DFT results

1. Nb4N5 (space group I4/m), (001) surface: r2SCAN meta-GGA surface energy γ 1.34 J m⁻²
2. (110) barium metavanadate surface (space group C222): r2SCAN+rVV10 (remark: perhaps lowered by a distortion) surface energy γ 0.74 J m⁻²
3. Sn3Te2Se (space group P-3m1), (21-32) surface: r2SCAN+rVV10 surface energy γ 0.35 J m⁻²
4. Y2Ni12As7 (space group P-6), (11-20) surface, no spin: r2SCAN+rVV10 surface energy γ 1.62 J m⁻²
5. Hf2MnSi2 (space group P4/mbm), (111) surface: r2SCAN meta-GGA surface energy γ 2.15 J m⁻²
6. (02-21) CaGe4O9 surface (space group P321): r2SCAN meta-GGA surface energy γ 1.02 J m⁻²
7. (2-1-13) Bi16AuSc15S48 surface (space group R3): r2SCAN meta-GGA surface energy γ 0.52 J m⁻²
8. (001) Ti3MoC3 surface (space group Cmcm): GGA-PBEsol surface energy γ 1.94 J m⁻²